Calculated properties

Compound & Space group & experimental value & Method & Result \\
\hline
cubic NaBH₄ & P-43m, #215 & NaBH4 (Fm-3m): formation enthalpy -188.6 kJ/mol (298 K) & PBE & energy of formation -0.24 eV per atom \\
SrMnO2 & P21/c & - & r²SCAN+U & density 4.66 g/cm³ \\